Calculated properties

| compound | space group | functional | remark | magnetic moment [μB/atom] |
|---|---|---|---|---|
| SnCaO3 | No. 74 | r²SCAN | - | 0.0 |
| Sr6N3HI2 | No. 164 | r²SCAN+rVV10 | - | 0.0 |
| BaGeP2Se6 | No. 4 | r²SCAN+rVV10 | - | 0.0 |
| NaCsS | No. 129 | r²SCAN+rVV10 | - | 0.0 |
| Ba2Mo3As3 | P-6m2 | PBEsol | - | 0.0 |
| InRb2BrCl2 | No. 129 | optB86b-vdW | - | 0.0 |
| ErSeI | No. 59 | r²SCAN+rVV10 | 4f moments left out | 0.0 |
| BaCu2S2 | P-3m1 | r²SCAN+rVV10 | - | 0.0 |